| Compound | System | Theory | Remark | Adsorption energy (negative if bound) [eV] |
|---|---|---|---|---|
| SiH2(NHtBu)2 adsorbed on Ru(0001), with a quarter layer of O in hcp hollows (2×2) | non-dissociative adsorption, θ = 0.57 nm⁻² | rev-vdW-DF2 | not checked against measurements; at best metastable, as a reacted form is lower in r2SCAN+rVV10 | -1.63 |
| SO$_{2}$-adsorbed hydroxylated anatase TiO$_{2}$ (001) surface, 4.7 terminal OH groups/nm² | non-dissociative adsorption, θ = 0.78 nm⁻² | rev-vdW-DF2//r2SCAN+rVV10 | not checked against measurements; the real surface's reconstruction is left out | -0.43 |
| NH3 adsorbed on fluorinated monoclinic ZrO2(001), with 7.5 bridging F per nm² | coverage 0.93 per nm², intact | ωB97M-V//r2SCAN+rVV10 | not checked against measurements | -1.48 |
| ZrCl$_{4}$ adsorbed at a hydroxylated β-Ga$_{2}$O$_{3}$(010) surface with 5.8 singly coordinated and 5.8 bridging OH per nm² | non-dissociative adsorption, θ = 0.73 nm⁻² | RPBE-D3//r2SCAN+rVV10 | not checked against measurements; partly dissociated, with a bond stretched by over 18%; at best metastable, as a reacted form is lower in r2SCAN+rVV10 | -1.77 |